DFT results

Formula; Symmetry; Method; Remark; Ratio of bulk to shear moduli (K/G); P-wave velocity V_P [km s⁻¹]; Sound velocity v_T (shear mode) [km s⁻¹]; Debye velocity [km s⁻¹]; Debye temperature [K]; κ_min [W/mK]
Mg3RhAg2In3; #189; DFT-r2SCAN; metallic, and in good metals electrons carry most of the heat; 2.41; 4.10; 2.12; 2.37; 263; 0.64